Relaxed structures from a DFT study of the gas-phase addition WO2Cl2 + GeH4 → W(GeH3O)(OH)Cl2

They can include metastable forms and fragments. Learned potentials proposed many of the starting structures.

A free molecule (2 Cl, 1 Ge, 4 H, 2 O and 1 W atoms, triplet), relaxed in ωB97X-D3(BJ):
10
pbc="F F F"
W -0.568 -0.456 1.15
Cl 0.555 1.477 1.675
Cl 0.366 -1.933 2.617
O -2.254 0.337 1.485
H -2.274 1.28 1.705
O -0.26 -0.849 -0.631
Ge 0.905 -0.094 -1.79
H 0.396 1.325 -2.06
H 0.856 -0.983 -3.035
H 2.279 -0.105 -1.114

A free molecule (2 Cl, 1 Ge, 4 H, 2 O and 1 W atoms, singlet), relaxed in ωB97X-D3(BJ):
10
pbc="F F F"
W 0.835 -0.874 0.605
Cl 2.254 0.063 2.116
Cl -0.769 -2.435 0.149
O 2.155 -1.82 -0.282
H 2.589 -1.835 -1.139
O -0.399 0.467 0.707
Ge -1.476 1.437 -0.353
H -1.95 2.612 0.505
H -2.613 0.498 -0.762
H -0.626 1.886 -1.546
